Calculated properties

r2SCAN meta-GGA run on rhombohedral Sc4RhCu2Sn [No. 166] finished: ΔH_f = -0.58 eV/atom
OFR2 run on Ti5Pb [Cmmm], +1% biaxial strain in the (001) plane finished: electronic density of states near the Fermi level (within about 0.2 eV) = 1.176 states/eV per atom
HSE06 hybrid DFT run on orthorhombic IrCuAl2 [No. 67], -0.8% strain applied along the [010] axis finished: mean atomic volume = 13.2 Å³/atom
r2SCAN meta-GGA run on rhombohedral Zr4N3 [No. 160], +0.8% isotropic strain within the (0001) plane finished: E(ε) − E(0) = 2.096 meV per atom, ⟨σ_∥⟩ (tension positive) = 3.110 GPa
WC run on cubic Pb6SiO8 [No. 216] (remark: doubtful: it includes the strain energy of another functional's geometry) finished: ΔH_f = -1.38 eV/atom
r2SCAN meta-GGA run on tetragonal AgHg2GaTe4 [No. 121], -0.75% isotropic strain within the (001) plane finished: strain perpendicular to the (001) plane = 0.997 %
r2SCAN meta-GGA run on tetragonal Au2ZnGa3 [No. 132] (remark: doubtful) finished: E − E(Pn-3m ordering) = 8.033 meV per atom
DFT-LDA run on KSbSeTe [R3m] finished: average electron effective mass = 0.14 m0
MACE-MPA-0 (machine-learned potential) run on rhombohedral Co2CuAl4 [No. 166] (remark: without LO-TO splitting) finished: highest phonon wavenumber at q = 0 (without LO–TO splitting) = 336 1/cm
DFT (PBEsol) run on tetragonal FePd5Sb [No. 123], -2.25% [110] uniaxial strain, lateral dimensions fixed finished: net magnetic moment μ = 0.00 μ_B/atom
rev-vdW-DF2 run on monoclinic ordered Mo0.75W0.25O3 [No. 8], +1% isotropic strain within the (001) plane finished: E(ε) − E(0) = 1.887 meV per atom, ⟨σ_∥⟩ (tension positive) = 2.454 GPa
DFT (PBEsol) run on rhombohedral ordered CdS0.8Se0.2 [No. 160], -1% isotropic strain within the (0001) plane finished: hole effective mass m_h* harmonically averaged over directions = 0.293 m0, E(ε) − E(0) = 1.814 meV per atom, ⟨σ_∥⟩ (tension positive) = -0.974 GPa
PET-OMat-S (machine-learned potential) run on orthorhombic Y2ErZn6Al6 [No. 69] finished: softest optical mode frequency at q = 0 (negative if unstable) = 56.90 1/cm
SCAN run on Nb2Cu [P63/mmc] finished: electronic density of states near the Fermi level (within about 0.2 eV) = 0.867 states/eV per atom
r2SCAN meta-GGA run on monoclinic ZrPd2CoSi4 [No. 6] finished: mean atomic volume = 14.9 Å³/atom
r2SCAN+rVV10 run on triclinic C6H10Cl4N4Pt [No. 2], under 1.5 GPa finished: theoretical bandgap energy = 2.56 eV
DFT (PBEsol) run on tetragonal LuPt3Ge [No. 99] finished: B_0 = 137 GPa
HSE06 hybrid DFT run on monoclinic In3GaAl2As5P [No. 8] finished: threshold energy for strong absorption (10 per micrometer) = 2.530 eV, R(589 nm) = 31.24 %, real part of the complex refractive index at 589 nm = 3.519, k at 589 nm = 0.225, real part of the complex refractive index at 193 nm = 1.701, k at 193 nm = 2.824
DFT-LDA run on AuSb4 [I41/a] finished: electronic density of states near the Fermi level (within about 0.2 eV) = 0.544 states/eV per atom
DD-r2SCANH run on monoclinic C6H10F6N2Si [No. 13], under 2 GPa finished: theoretical lowest direct bandgap = 7.448 eV
DFT-LDA run on rhombohedral AgAlS2 [No. 160] finished: median energy of optical transitions = 5.345 eV
evGW0@r2SCAN run on AgZnPS2O2 [C2] finished: theoretical bandgap energy = 3.81 eV
DFT-LDA run on KBiNb2O6 [I-42m] finished: mean atomic volume = 12.4 Å³/atom
SevenNet-l3i5 (machine-learned potential) run on ZrHfO4 [R-3m] finished: ΔH_f = -3.37 eV/atom
r2SCAN meta-GGA run on tetragonal IrRhIn4 [No. 123] finished: density = 9.811 g cm⁻³, mean distance to the closest neighbouring atom = 2.745 angstrom, lattice constant a = 4.488 angstrom, c-axis lattice parameter = 6.338 angstrom, mean In-site bond distance (CN = 4) = 2.747 angstrom
r2SCAN0 run on trigonal BaFeS2O8 [No. 164], -0.75% strain applied along the [0001] axis finished: net magnetic moment μ = 0.33 μ_B/atom
rMS-RPBEl run on tetragonal Pu3Ge [No. 99] (remark: doubtful: it includes the strain energy of another functional's geometry) finished: ΔH_f = -0.59 eV/atom
vdW-DF2 run on orthorhombic TiAlO3 [No. 62] finished: net magnetic moment μ = 0.20 μ_B/atom
r2SCAN+D3(BJ) run on cubic CuZrF6 finished: ΔH_f = -3.13 eV/atom
rMS-RPBEl run on LaYP2 [R-3m] finished: mean atomic volume = 25.5 Å³/atom
DFT (PBEsol) run on tetragonal ZrMoSi [No. 139] finished: B_0 = 179 GPa
PET-OMat-S (machine-learned potential) run on In5BNAs5 [Cm] (remark: without LO-TO splitting) finished: highest phonon wavenumber at q = 0 (without LO–TO splitting) = 944 1/cm